bixbyite indium oxide, pair made of N substituting for O and a vacant In site, charge 0, spin 1, on the In site with 6 O at a mean 2.19 Å, about C1 symmetry, nucleus: In with 6 O at 2.12 to 2.22 Å, 4.91 Å from the atom with the most spin
functional: hybrid DFT (HSE06)
remark: the isotropic part lacks core polarization
isotropic hyperfine coupling constant a_iso for ¹¹⁵In: 4.85 MHz
anisotropic ¹¹⁵In hyperfine interaction constant b (A∥ = a + 2b): 0.54 MHz

β-Si3N4(10-10) with 4.5 NH2 and 4.5 NH per nm², band of the symmetric C-H stretch of CH3 bonded to Si (3 modes per cell) at the reacting site after the step N-H* + SiMe3(NMe2) → N-SiMe3* + HNMe2, 1.3 nm² cell
functional: HSE06-D3(BJ)
remark: not checked against measurements; the product may have lower forms
I_IR per cell (E ⊥ surface): 4.7 km/mol

wurtzite ZnO with Y on 4.17% of the cation sites and compensating vacancies on 2.08% of the cation sites, stress-free, one quasi-random Zn45Y2O48 cell
functional: DFT (LDA)
remark: not checked against measurements
electromechanical coupling coefficient k_t²: 8.6 %

niobium phosphide (NbP) [I4₁md, tetragonal], substrate-free layer, 1.75 nm thick, parallel to the (112) plane, 16 atomic layers thick, inequivalent surfaces, Nb termination on top, current in the [111̄] direction at 300 K
functional: RPBE on rescaled r²SCAN geometries
remark: not checked against measurements; functionals differ widely on its moments
ballistic electrical conductance per unit width with a rigid -0.2 eV shift of the Fermi level: 3.33 G₀/nm
ballistic electrical conductance per unit width with a rigid -0.1 eV shift of the Fermi level: 2.95 G₀/nm
ballistic electrical conductance per unit width with a rigid +0.1 eV shift of the Fermi level: 3.40 G₀/nm
ballistic electrical conductance per unit width with a rigid +0.2 eV shift of the Fermi level: 4.92 G₀/nm

4H-silicon carbide, Zn at an interstitial site, polytype 4H, charge state 0, directional avg.
functional: r²SCAN + T-matrix and Boltzmann transport
remark: this method missed its lab check; rough, as it's largely extrapolated to long waves
κ_L at 300 K with 1 × 10²¹ defects/cm³: 57.0 W/mK

polar orthorhombic (Pca21) HfO2 with La on 6.25% of the cation sites and compensating vacancies on 1.56% of the O sites, (111) film at 0% biaxial strain, one quasi-random Hf30La2O63 cell, uniform polarization reversal with oxygen crossing the cation planes, through Pbcm
functional: HSE06 on r²SCAN+rVV10 geometries
remark: not checked against measurements
ferroelectric switching energy barrier: 178.2 meV per formula unit

wet-etch step in which H₃PO₄ in water breaks the Ge-O bond of the GeO₂ cluster model Ge(OGeH₃)₂(OH)-OGeH₃, with 3 extra explicit water molecules and 1 M etchant, via an associative route
functional: PBE0-D3(BJ)/SMD//B3LYP-D4
remark: this method missed its lab check; the change with temperature is unreliable
log10 of the pseudo-first-order Eyring rate constant per bond in s⁻¹ at 80 °C and 1 mol/L etchant: 5.8
log10 of the pseudo-first-order Eyring rate constant per bond in s⁻¹ at 160 °C and 1 mol/L etchant: 4.7

the reaction CH3CH2OH* → CH2CH2OH* + H* on Rh(111) precovered with 3.0 CH2CHCH2 per nm², 1.01 nm² cell
functional: rev-vdW-DF2
remark: this method missed its lab check on clean surfaces' barriers; it binds differently on the clean surface
ΔE_a,app (covered − clean), with gas-phase reference states: 0.40 eV

heavily sulfur-doped 3C-SiC (F-43m, doping concentration 1.5×10²¹ cm⁻³, 3.12% Si-site substitution), ordered doping, neutral 3m-symmetry centers, lattice parameters constrained to undoped r2SCAN values, excluding spin-orbit coupling
functional: HSE06 on r²SCAN geometries
remark: not checked against measurements; one dopant per cell can't show mixed charge states
number of delocalized host-band carriers per dopant atom: 0.00

OH-terminated α-cristobalite SiO₂(101) with 4.9 single Si-OH groups per nm², band of the Si-O stretch of O bonded to Ga and Si (one mode per cell) at the reacting site after the step O-SiMe3* + GaMe3 → O-GaMe2* + SiMe4 (earlier: SiMe3(NMe2) binds at O-H and loses NMe2 as HNMe2), lateral cell size 1.6 nm²
functional: DFT-PBEsol
remark: the product may have lower forms
mean bond length ⟨r⟩ of the stretching bonds: 1.611 Å

gaseous SiF2I, name: difluoroiodosilyl radical
functional: binary-encounter-Bethe (BEB) theory on G0W0 levels//ωB97X-D3(BJ)
remark: not checked against measurements
energy of the electron-impact ionisation cross-section maximum: 72 eV

ordered AlSb₀.₁₂₅As₀.₈₇₅ [F4̄3m, cubic], C substituting for Sb, chemically ordered alloy
functional: hybrid DFT (HSE06)
remark: not checked against measurements
highest thermodynamically stable charge state: 0.00 e
minimum stable charge q_min: -1 e

O vacancy near the interface of orthorhombic HfO₂(100) on amorphous Al₂O₃, 0.1 Å deep in the a-Al₂O₃ layer measured from interface 2, bonded to 2 Al and 2 Hf
functional: TASK
remark: one site in one model; a metastable level in HSE06; a lower structure may be missing; the same calculation in HSE06 missed its lab check
ε(+2/+1) above the valence band of orthorhombic-phase HfO₂: 4.06 eV

bare Pt(111) slab, recoil ejection of Pt from the surface, PKA: outermost Pt, 9 Pt-Pt bonds to the surface, recoil energy 10.52 eV at polar angle 25° from the outward normal, random unblocked azimuth, 0.80 nm² cell, 0 K, single MD trajectory
functional: r²SCAN molecular dynamics
local magnetic moment in the atomic spheres of the Pt at 163.2 fs: 1.30 μ_B
local magnetic moment in the atomic spheres of the Pt at 206.59 fs: 1.46 μ_B
local magnetic moment in the atomic spheres of the Pt at 263.84 fs: 1.52 μ_B

the aqueous equilibrium [Ga(H2O)6]³⁺ + C6H6NO6³⁻ ⇌ [Ga(C6H6NO6)(H2O)2] + 4 H2O, ligand, in any protonation state: nitrilotriacetate
functional: PBE0-D3(BJ)/SMD//B3LYP-D4 with no outer waters
remark: the same calculation in ωB97M-V/SMD missed its lab check; the method's mean absolute error on like measurements is 10.0 log units
log10 of the stability constant at 25 °C: 50.1

reaction Ni(tmeda)Cl2* → Ni(CH3N(CH2)CH2CH2N(CH3)CH3)Cl2* + H* on Al/Ni-terminated NiAl(110) precovered with 21.9 Ni per nm², 1.64 nm² cell, tmeda: tetramethylethylenediamine
functional: harmonic transition-state theory on optB88-vdW//rev-vdW-DF2
remark: the same calculation in rev-vdW-DF2 missed its lab check on clean surfaces' barriers; the program warned about an electronic state; an adsorbed state may be short-lived; may be too fast, as any rise to the separated fragments isn't counted
log10 k_fwd (s⁻¹) at 200 °C: 5.5
log10 k_fwd (s⁻¹) at 300 °C: 6.7
log10 k_fwd (s⁻¹) at 400 °C: 7.6

Si substituting for Hf paired with an O vacancy at the 180° domain wall on (010) in polar orthorhombic (Pca2₁) HfO₂, tetragonal mode preserved across the wall, polar layers in registry, q = 0, defect pair at (0, 0, 0) and (0.25, -0.25, 0.25) in the nonpolar parent cell, 3-fold coordinated O site, one pair per 53 Å² of wall
functional: HSE06 on r²SCAN+rVV10 geometries
remark: not checked against measurements; the defect partly reverses its neighbours
defect energy offset between the two domains, magnitude: 0.384 eV

Ti2CN [I41/amd], F trapped at a vacancy of Ti, F next to 5 Ti and 1 C, host C displaced off the lattice sites
functional: PBEsol on rescaled r²SCAN geometries
remark: not checked against measurements; the lowest interstitial has a host atom off its site, which may take a high barrier to reach; in the undisturbed crystal it would dissolve less, bind to vacancies much more strongly and perhaps move faster
ZPE-uncorrected E_bind(F_i–vacancy) with attraction taken as positive: 4.17 eV
energy released when the vacancy captures an interstitial F atom (positive if exothermic, with r²SCAN zero-point correction): 4.18 eV

stibnite (antimony trisulfide), K substituting for Sb, at the 4c position, 6 × S at ⟨d⟩ = 2.84 Å
functional: hybrid DFT (HSE06)
E(0/−2) - E_VBM: 0.57 eV
E_CBM - E(0/−2): 1.27 eV

wurtzite GaN [P63mc], Sc on Ga's site next to interstitial N, charge +2, spin 1/2, about Cs symmetry, nucleus: Sc with 6 N at 2.02 to 2.40 Å, part of the defect, 2.36 Å from the atom with the most spin
functional: hybrid DFT (HSE06)
remark: not checked against measurements
⁴⁵Sc quadrupolar coupling constant C_Q: -46.9 MHz
η_Q: 0.00

breaking of the Si-O bond of Si(NH₂)(OH)₂-OSiH₃ by a pair of HF in water (silicon oxynitride cluster model), associative reaction path, 1 M etchant as a preformed complex, 3 added explicit waters
functional: LC-ωPBE-D3(BJ)/SMD//B3LYP-D4
remark: this method missed its lab check; probably overstates the barrier, as another protonated group would leave first
Δ‡G at 25 °C (greatest increase from the reactants or any preceding local minimum): 42.7 kJ mol⁻¹
log10 of the Eyring rate constant per bond (s⁻¹) at 25 °C and 1 M preassociated etchant: 5.3

gallium oxide (Ga₂O₃) [C2/m, monoclinic], decohesion between adjacent (010) planes, β-Ga2O3 prototype (b < c < a, β = 104°), cleavage through a 1.52 Å gap between atomic layers, each face terminated by both Ga and O
functional: DFT (r2SCAN)
remark: not checked against measurements
unrelaxed cleavage energy (total for both faces): 5.01 J/m2
critical cleavage stress σ_c for rigid separation: 39.5 GPa
crack opening at the maximum of the traction–separation curve: 0.45 Å
ideal work of separation per severed bond (no relaxation): 1.81 eV

Ti–O cleavage reaction TiF₃–OSi(OH)₃ + HF + H₃O⁺ in water (titanium silicate cluster model), via initial addition of the incoming ligand to the metal, 1 M etchant as a preformed complex, 3 added explicit waters
functional: ωB97M-V/SMD//B3LYP-D4
remark: this method missed its lab check; the change with temperature is unreliable; the metal has fewer neighbors than in many solids, so may react far more easily than its film; the metal may hold too few waters; ωB97M-V's barriers on metals are below measured ones; forms with a further bridge, which can be much lower, were left out
Δ‡G at 80 °C (greatest increase from the reactants or any preceding local minimum): 37.1 kJ mol⁻¹
log10 of the Eyring rate constant per bond (s⁻¹) at 80 °C and 1 M preassociated etchant: 7.4

(110) face of bare niobium, ordered monolayer of the phosphonic acid C12H27O3P (R-PO(OH)2 → RPO3H* + ½ H2, R = dodecyl), 3.72 molecules/nm², 2 per cell
functional: optB88-vdW on rev-vdW-DF2 geometries
remark: not checked against measurements
energy change per molecule on reaction of the gas with the uncoated surface (negative if energy is released): -4.58 eV